{"compound": "Lu3AgSiS7", "space_group": "P6_3, hexagonal", "method": "r2SCANh", "volume [Å³ per atom]": 19.8}
{"compound": "LuSc(BO3)2", "space_group": "P-31c, trigonal", "method": "GGA-PBE", "volume [Å³ per atom]": 10.9}